Computed values

According to harmonic transition-state theory on RPBE//rev-vdW-DF2, the reaction HfH(NH2)CpCl* → HfHCpCl* + NH2* on Hf/N-terminated HfN(100) has a log10 of the forward rate constant in s⁻¹ (200 °C) of 3.5, a log10 of the forward rate constant in s⁻¹ (300 °C) of 5.2, a log10 of the forward rate constant in s⁻¹ (400 °C) of 6.3 and a log10 of the backward rate constant in s⁻¹ (300 °C, per site at unit coverages) of 10.6.

At the harmonic transition-state theory on optB88-vdW//rev-vdW-DF2 level, the reaction Ni(Me-amd)2* → Ni(Me-amd)* + Me-amd* on Ni/Si-terminated NiSi(111) precovered with 5.2 Cl per nm² (1.54 nm² cell, Me-amd: N,N'-dimethylacetamidinate) (remark: the same calculation in rev-vdW-DF2 missed its lab check on clean surfaces' barriers; the layer rearranges into a higher form than its reference, and a lower one may exist; the saddle has no imaginary mode on a rigid slab; the surface itself rearranges; the search may have missed a lower arrangement of the layer; may be too fast, as any rise to the separated fragments isn't counted) shows a log10 of the forward rate constant in s⁻¹ (200 °C) of 12.1, a log10 of the forward rate constant in s⁻¹ (300 °C) of 12.2 and a log10 of the forward rate constant in s⁻¹ (400 °C) of 12.3.

According to harmonic transition-state theory on RPBE//rev-vdW-DF2, the reaction SiH3N(CH3)2* → N(CH3)2* + SiH3* on Si-terminated C54-TiSi2(111) precovered with 3.7 N(CH3)2 per nm² (in-plane cell area 1.36 nm²) (remark: an adsorbed state may be short-lived; it may split as it lands; the layer rearranges into a higher form than its reference, and a lower one may exist; the barrier may be far too high, as the top wasn't joined to the reactant; no saddle, as the path falls straight to the products; may be too fast, as any rise to the separated fragments isn't counted; the reactant is unbound in this method, so this means little) has a log10 of the forward rate constant in s⁻¹ (200 °C) of -10.1, a log10 of the forward rate constant in s⁻¹ (300 °C) of -6.7 and a log10 of the forward rate constant in s⁻¹ (400 °C) of -4.2.

At the harmonic transition-state theory on rev-vdW-DF2 level, the reaction Ir(Me-amd)(CO)2* → Ir(Me-amd)(CO)* + CO* on Ir(111) precovered with 5.6 CO per nm² (1.61 nm² cell, Me-amd: N,N'-dimethylacetamidinate) (remark: this method missed its lab check on clean surfaces' barriers; the barrier may be too high, as the path starts above the reactants' lowest state; may be too fast, as any rise to the separated fragments isn't counted) shows a log10 of the forward rate constant in s⁻¹ (200 °C) of 9.9, a log10 of the forward rate constant in s⁻¹ (300 °C) of 10.5, a log10 of the forward rate constant in s⁻¹ (400 °C) of 10.9 and a log10 of the reaction probability per collision from the gas (300 °C, if the layer doesn't block it) of 0.0.

At the harmonic transition-state theory on rev-vdW-DF2 level, the reaction Ru(CH2CHCHCH2)(PhEt)* → Ru(CH2CHCCH2)(PhEt)* + H* on Ru(10-15) precovered with 11.8 H per nm² (1.69 nm² cell, PhEt: ethylbenzene) (remark: this method missed its lab check on clean surfaces' barriers; an adsorbate's ring lies on the surface, and has nearly left its metal; may be too fast, as any rise to the separated fragments isn't counted) shows a log10 of the forward rate constant in s⁻¹ (200 °C) of 6.2, a log10 of the forward rate constant in s⁻¹ (300 °C) of 7.5 and a log10 of the forward rate constant in s⁻¹ (400 °C) of 8.3.

At the harmonic transition-state theory on optB88-vdW//rev-vdW-DF2 level, the reaction MoN(PF3)* → Mo(PF3)* + N* on Mo/N-terminated β-Mo2N(001) (remark: the same calculation in rev-vdW-DF2 missed its lab check on barriers; a ligand is bound by another atom than usual) shows a log10 of the forward rate constant in s⁻¹ (200 °C) of 3.7, a log10 of the forward rate constant in s⁻¹ (300 °C) of 5.3 and a log10 of the forward rate constant in s⁻¹ (400 °C) of 6.4.

According to harmonic transition-state theory on optB88-vdW//rev-vdW-DF2, cyclo[C(CH3)(SiCl3)CHCHCHCH]* → cyclo[C(CH3)(SiCl2)CHCHCHCH]* + Cl* on the Si-terminated ZrSi2(021) surface (axes c < a < b) (remark: the same calculation in rev-vdW-DF2 missed its lab check on barriers) has a log10 of the forward rate constant in s⁻¹ (200 °C) of 1.1, a log10 of the forward rate constant in s⁻¹ (300 °C) of 3.2, a log10 of the forward rate constant in s⁻¹ (400 °C) of 4.6, a log10 of the backward rate constant in s⁻¹ (300 °C, per site at unit coverages) of -6.2 and a log10 of the reaction probability per collision from the gas (300 °C) of -5.5.

At the harmonic transition-state theory on RPBE//rev-vdW-DF2 level, the reaction Cu(dmap)2* → Cu(CH3N(CH2)CH2CH(CH3)O)(dmap)* + H* on Al/Cu-terminated θ-CuAl2(101) (dmap: 1-dimethylamino-2-propoxide) (remark: a bond is so stretched that an adsorbate may be little more than its pieces; it probably has a faster way to split) shows a log10 of the forward rate constant in s⁻¹ (200 °C) of -12.0, a log10 of the forward rate constant in s⁻¹ (300 °C) of -7.8 and a log10 of the forward rate constant in s⁻¹ (400 °C) of -4.8.

According to harmonic transition-state theory on r2SCAN+rVV10//rev-vdW-DF2, the reaction MoCl5* + Zn* → MoCl4* + ZnCl* on Mo(110) precovered with 14.3 Zn per nm² (in-plane cell area 1.12 nm²) (remark: the same calculation in rev-vdW-DF2 missed its lab check on clean surfaces' barriers; close to its periodic image, so may depend on the cell's size; the path may rise further; only an estimate, as no saddle converged; may be too fast, as any rise to the separated fragments isn't counted) has a log10 of the forward rate constant in s⁻¹ (200 °C, per site at unit coverages) of 8.5, a log10 of the forward rate constant in s⁻¹ (300 °C, per site at unit coverages) of 9.1 and a log10 of the forward rate constant in s⁻¹ (400 °C, per site at unit coverages) of 9.5.

At the harmonic transition-state theory on optB88-vdW//rev-vdW-DF2 level, H2* → 2 H* on aluminum/rhodium-terminated RhAl(110) precovered with 6.9 chlorine atoms per square nanometre (in-plane cell area 1.01 nm²) (remark: the same calculation in rev-vdW-DF2 missed its lab check on clean surfaces' barriers) shows a log10 of the forward rate constant in s⁻¹ (200 °C) of 12.6, a log10 of the forward rate constant in s⁻¹ (300 °C) of 12.7, a log10 of the forward rate constant in s⁻¹ (400 °C) of 12.8 and a log10 of the backward rate constant in s⁻¹ (300 °C, per site at unit coverages) of 11.0.

At the harmonic transition-state theory on rev-vdW-DF2 level, the reaction CF3C(O)CCO* → CC(CF3)O* + CO* on Rh(100) (remark: this method missed its lab check on barriers) shows a log10 of the forward rate constant in s⁻¹ (200 °C) of 7.8, a log10 of the forward rate constant in s⁻¹ (300 °C) of 8.7, a log10 of the forward rate constant in s⁻¹ (400 °C) of 9.4 and a log10 of the backward rate constant in s⁻¹ (300 °C, per site at unit coverages) of 1.3.

According to harmonic transition-state theory on r2SCAN+rVV10//rev-vdW-DF2, the reaction Al(acac)I* → Al(acac)* + I* on Al-terminated NiAl(100) (acac: acetylacetonate) (remark: the same calculation in rev-vdW-DF2 missed its lab check on barriers; close to its periodic image, so may depend on the cell's size) has a log10 of the forward rate constant in s⁻¹ (200 °C) of 6.9, a log10 of the forward rate constant in s⁻¹ (300 °C) of 8.0, a log10 of the forward rate constant in s⁻¹ (400 °C) of 8.8 and a log10 of the backward rate constant in s⁻¹ (300 °C, per site at unit coverages) of 10.0.

At the harmonic transition-state theory on rev-vdW-DF2 level, CH3CH2CHC* dissociation to CH3CHCHC* + H* over Si-terminated HfSi(210) (lattice constants b < c < a) (remark: this method missed its lab check on barriers) shows a log10 of the forward rate constant in s⁻¹ (200 °C) of 8.5, a log10 of the forward rate constant in s⁻¹ (300 °C) of 9.2, a log10 of the forward rate constant in s⁻¹ (400 °C) of 9.8 and a log10 of the backward rate constant in s⁻¹ (300 °C, per site at unit coverages) of 8.5.

At the harmonic transition-state theory on RPBE//rev-vdW-DF2 level, the surface reaction SiBr2I(ads) → SiBrI(ads) + Br(ads) on ScSi(010) with mixed Sc/Si termination (c < a < b) (remark: further bonds break past the saddle) shows a log10 of the forward rate constant in s⁻¹ (200 °C) of 12.0, a log10 of the forward rate constant in s⁻¹ (300 °C) of 12.1, a log10 of the forward rate constant in s⁻¹ (400 °C) of 12.2 and a log10 of the backward rate constant in s⁻¹ (300 °C, per site at unit coverages) of 2.0.

According to harmonic transition-state theory on optB88-vdW//rev-vdW-DF2, the elementary step CCHCHCHCCHCHC* + * → CHCHCCHCHCHC* + C* on Pt(111) (remark: the same calculation in rev-vdW-DF2 missed its lab check on barriers) has a log10 of the forward rate constant in s⁻¹ (200 °C) of -2.3, a log10 of the forward rate constant in s⁻¹ (300 °C) of 0.3, a log10 of the forward rate constant in s⁻¹ (400 °C) of 2.1 and a log10 of the backward rate constant in s⁻¹ (300 °C, per site at unit coverages) of 0.8.

At the harmonic transition-state theory on optB88-vdW//rev-vdW-DF2 level, Al(N(CH3)2)F2* → Al(N(CH3)2)F* + F* on the Al/Ru-terminated RuAl(110) surface (remark: the same calculation in rev-vdW-DF2 missed its lab check on barriers) shows a log10 of the forward rate constant in s⁻¹ (200 °C) of 5.3, a log10 of the forward rate constant in s⁻¹ (300 °C) of 6.7, a log10 of the forward rate constant in s⁻¹ (400 °C) of 7.8, a log10 of the backward rate constant in s⁻¹ (300 °C, per site at unit coverages) of 11.5 and a log10 of the reaction probability per collision from the gas (300 °C) of 0.0.

At the harmonic transition-state theory on r2SCAN+rVV10//rev-vdW-DF2 level, the reaction Zr(MeCp)2(CH3)* → Zr(MeCp)(CH3)* + (MeCp)* on Al-terminated D023-ZrAl3(110) (remark: the same calculation in rev-vdW-DF2 missed its lab check on barriers; the barrier may be far too high, as the path may not begin at the reactant's lowest pose; an earlier saddle may be higher) shows a log10 of the forward rate constant in s⁻¹ (200 °C) of 4.4, a log10 of the forward rate constant in s⁻¹ (300 °C) of 6.0, a log10 of the forward rate constant in s⁻¹ (400 °C) of 7.2 and a log10 of the backward rate constant in s⁻¹ (300 °C, per site at unit coverages) of 0.6.

At the harmonic transition-state theory on r2SCAN+rVV10//rev-vdW-DF2 level, the bond-breaking step that turns adsorbed CoH(PF3) into adsorbed Co(PF3) plus hydrogen adatom on Co/Si-terminated CoSi2(110) (remark: the same calculation in rev-vdW-DF2 missed its lab check on barriers) shows a log10 of the forward rate constant in s⁻¹ (200 °C) of 12.8, a log10 of the forward rate constant in s⁻¹ (300 °C) of 12.8, a log10 of the forward rate constant in s⁻¹ (400 °C) of 12.9 and a log10 of the backward rate constant in s⁻¹ (300 °C, per site at unit coverages) of 6.3.

At the harmonic transition-state theory on rev-vdW-DF2 level, the reaction HCl* → Cl* + H* on Al/Co-terminated CoAl(110) precovered with 7.7 Cl per nm² (0.91 nm² cell) (remark: this method missed its lab check on clean surfaces' barriers; the saddle is mainly another motion than the bond's breaking) shows a log10 of the forward rate constant in s⁻¹ (200 °C) of 9.0, a log10 of the forward rate constant in s⁻¹ (300 °C) of 9.5, a log10 of the forward rate constant in s⁻¹ (400 °C) of 9.9 and a log10 of the backward rate constant in s⁻¹ (300 °C, per site at unit coverages) of 1.1.

At the harmonic transition-state theory on optB88-vdW//rev-vdW-DF2 level, the reaction Ni(tmeda)* → Ni* + tmeda* on Al-terminated Ni2Al3(10-11) (tmeda: tetramethylethylenediamine) (remark: the same calculation in rev-vdW-DF2 missed its lab check on barriers; the surface itself rearranges) shows a log10 of the forward rate constant in s⁻¹ (200 °C) of -1.8, a log10 of the forward rate constant in s⁻¹ (300 °C) of 0.7, a log10 of the forward rate constant in s⁻¹ (400 °C) of 2.5 and a log10 of the backward rate constant in s⁻¹ (300 °C, per site at unit coverages) of 3.3.

According to harmonic transition-state theory on rev-vdW-DF2, the reaction AlCpI* → AlI* + (Cp)* on Al/Cu-terminated η2-CuAl(001) (axes b < c < a) (remark: this method missed its lab check on barriers; an adsorbate has partly split; the saddle has no imaginary mode on a rigid slab) has a log10 of the forward rate constant in s⁻¹ (200 °C) of 9.2, a log10 of the forward rate constant in s⁻¹ (300 °C) of 9.4 and a log10 of the forward rate constant in s⁻¹ (400 °C) of 9.6.

At the harmonic transition-state theory on optB88-vdW//rev-vdW-DF2 level, the bond-breaking step that turns adsorbed CHOH into adsorbed HCO plus hydrogen adatom on Si/Ti-terminated Ti5Si3(0001) (remark: the same calculation in rev-vdW-DF2 missed its lab check on barriers; the program warned about an electronic state) shows a log10 of the forward rate constant in s⁻¹ (200 °C) of 8.4, a log10 of the forward rate constant in s⁻¹ (300 °C) of 9.3, a log10 of the forward rate constant in s⁻¹ (400 °C) of 9.9 and a log10 of the backward rate constant in s⁻¹ (300 °C, per site at unit coverages) of -11.7.

According to harmonic transition-state theory on r2SCAN+rVV10//rev-vdW-DF2, the reaction Ti(CH3NCH2)(N(CH3)2)* → Ti(N(CH3)2)* + CH3NCH2* on Al-terminated Al3Ti(110) precovered with 8.6 C per nm² (in-plane cell area 1.4 nm²) (remark: the same calculation in rev-vdW-DF2 missed its lab check on clean surfaces' barriers; the surface itself rearranges; the layer rearranges into a higher form than its reference, and a lower one may exist; the layer has a lower arrangement that the search missed; the barrier may be too high, as the path starts above the reactants' lowest state; may include a further rebuilding of the surface) has a log10 of the forward rate constant in s⁻¹ (200 °C) of -4.9, a log10 of the forward rate constant in s⁻¹ (300 °C) of -1.7 and a log10 of the forward rate constant in s⁻¹ (400 °C) of 0.6.